DFT results

Formula; System; Functional; Bader charge of Te (mean over 3 atoms 3.3 Å from the defect's centre) [e]; Bader charge of Cd (mean over 3 atoms 3.7 Å from the defect's centre) [e]; Bader charge of Cd (mean over 6 atoms 4.8 Å from the defect's centre) [e]; Bader charge of Cd (mean over 3 atoms 5.7 Å from the defect's centre) [e]
zinc blende cadmium telluride; vacancy–iodine defect pair (V_Cd–I_Te), in the q = -1 charge state; DFT (r2SCAN); -0.52; 0.63; 0.58; 0.58